We ran r²SCAN+rVV10 on a (11-2) slab of rubidium tetracyanoplatinate [P2_1/c] and found that its surface formation energy is 0.22 J/m².